{"formula": "stannite-type Cu2HgGeS4", "xc": "GW (G₀W₀@r²SCAN)", "quasiparticle renormalization factor Z at the VBM": 0.65, "Z_CBM": 0.71}
{"formula": "CuCoPtS4", "sg": "Imma", "xc": "GW (G₀W₀@r²SCAN)", "quasiparticle renormalization factor Z at the VBM": 0.71, "Z_CBM": 0.74, "theoretical Eg^SOC [eV]": 1.00}
{"formula": "BaCu2Te2", "sg": "Pnma", "xc": "GW (G₀W₀@r²SCAN)", "quasiparticle renormalization factor Z at the VBM": 0.74, "Z_CBM": 0.78}
{"formula": "Sr3Cu2Sc2O5S2", "sg": "I4/mmm", "xc": "GW (G₀W₀@r²SCAN)", "quasiparticle renormalization factor Z at the VBM": 0.74, "Z_CBM": 0.81}
{"formula": "AgAlTe2", "sg": "Pmn21", "xc": "GW (G₀W₀@r²SCAN)", "quasiparticle renormalization factor Z at the VBM": 0.75, "Z_CBM": 0.77}
{"formula": "LaScO2S", "sg": "P4mm", "xc": "GW (G₀W₀@r²SCAN)", "quasiparticle renormalization factor Z at the VBM": 0.78, "Z_CBM": 0.80}
{"formula": "Ag3SbSe2S2", "sg": "C2", "xc": "GW (G₀W₀@r²SCAN)", "quasiparticle renormalization factor Z at the VBM": 0.73, "Z_CBM": 0.75}
{"formula": "Ag2HgGeSeS3", "sg": "Cm", "xc": "GW (G₀W₀@r²SCAN)", "quasiparticle renormalization factor Z at the VBM": 0.73, "Z_CBM": 0.77}
{"formula": "Ag3AsO4", "sg": "P-43n", "xc": "GW (G₀W₀@HSE06)", "quasiparticle renormalization factor Z at the VBM": 0.78, "Z_CBM": 0.84}
{"formula": "stannite Cu2ZnGeS4", "sg": "I-42m", "xc": "GW (G₀W₀@r²SCAN)", "quasiparticle renormalization factor Z at the VBM": 0.70, "Z_CBM": 0.77}
{"formula": "stannite-type Cu2HgSiTe4", "xc": "GW (G₀W₀@HSE06)", "quasiparticle renormalization factor Z at the VBM": 0.76, "Z_CBM": 0.79}
{"formula": "tetragonal Mg2TiO4", "xc": "GW (G₀W₀@r²SCAN)", "quasiparticle renormalization factor Z at the VBM": 0.76, "Z_CBM": 0.75}
{"formula": "CdZn2O3", "sg": "Cc", "xc": "GW (G₀W₀@r²SCAN)", "quasiparticle renormalization factor Z at the VBM": 0.70, "Z_CBM": 0.77}
{"formula": "SrCuTeF", "sg": "P4/nmm", "xc": "GW (G₀W₀@r²SCAN)", "quasiparticle renormalization factor Z at the VBM": 0.75, "Z_CBM": 0.79}
{"formula": "ordered Ba0.5Sr0.5AgAs", "sg": "P-3m1", "xc": "GW (G₀W₀@HSE06)", "quasiparticle renormalization factor Z at the VBM": 0.76, "Z_CBM": 0.77}
{"formula": "Rb2PdC2", "sg": "P-3m1", "xc": "GW (G₀W₀@r²SCAN)", "quasiparticle renormalization factor Z at the VBM": 0.71, "Z_CBM": 0.78}